monoclinic Fe3Co2Ni2 (#8), ε_biax = +3% in the (010) plane; GGA-PBEsol; largest Ni–ligand distance in the first coordination shell: 2.856 angstrom; lattice strain perpendicular to the (010) planes: -2.268 %
monoclinic ordered Ga1.5Al0.5O3 (#8), under an applied pressure of 7.5 GPa; PET-OMAD-S+D3(BJ) (machine-learned potential); cell volume per atom: 10 Å^3/atom
CuSn4 (Ccce); PET-MAD-S 1.6 (machine-learned potential) (remark: doubtful; without LO-TO splitting); maximum zone-center phonon frequency (no LO-TO splitting): 176 cm-1
orthorhombic ordered PbS0.25Se0.5Te0.25 (#25), (001) biaxial strain, ε_∥ = -4.5%, ε_⊥ = 0; rev-vdW-DF2; energy difference ΔE with respect to the unstrained lattice: 53.98 meV per atom; mean in-plane stress (negative in compression): -7.427 GPa